Task: estimate the r²SCAN+rVV10 result for H1 K1 Se1 (R3m).
Answer: m$_e$* 0.35 m₀

Q: What does r²SCAN+rVV10 give for C$_{17}$H$_{12}$Cl$_2$N$_2$O$_2$Pb (P-1)?
A: The m$_e$* is 11.00 m₀.

Q: What does r²SCAN+U give for K2 Mn1 O8 Si3 (P1)?
A: The m$_e$* is 0.50 m₀.

Task: estimate the r²SCAN result for Na5CoO2Te (P4/mmm).
Answer: m$_e$* 0.76 m₀